First-principles data

Crystal  Space group  Case  Method  Remark  Formation energy from the elements [eV per atom]  measured
Ge<sub>3</sub>Hf<sub>3</sub>N<sub>8</sub>  P-6  -  GGA-PBE  doubtful: it includes the strain energy of another functional's geometry  -0.62  -
wurtzite zinc sulphide  P6<sub>3</sub>mc  -  r²SCAN  -  -0.98  ZnS (sphalerite, F-43m): formation enthalpy -206 kJ/mol (298 K)
Zr<sub>2</sub>NbCN<sub>2</sub>  Cm  56% unlike-species pairs, Cm ordering  GGA-PBEsol  -  -1.05  -
Al<sub>3</sub>Sb<sub>2</sub>As  P3m1  -  SevenNet-0 (machine-learned potential)  -  -0.27  -
Fe<sub>2</sub>CoNi  R3m  -  r²SCAN  doubtful: it includes the strain energy of another functional's geometry  0.04  -
Ta<sub>2</sub>PSbS<sub>2</sub>  Cm  -  MS2  doubtful: it includes the strain energy of another functional's geometry  -0.58  -
Sn<sub>5</sub>S<sub>8</sub>Se<sub>2</sub>  P3m1  -  PBE+D3(BJ)  -  -0.51  -
KScNb<sub>2</sub>O<sub>6</sub>  P4/mmm  -  MS2  doubtful: it includes the strain energy of another functional's geometry  -2.48  -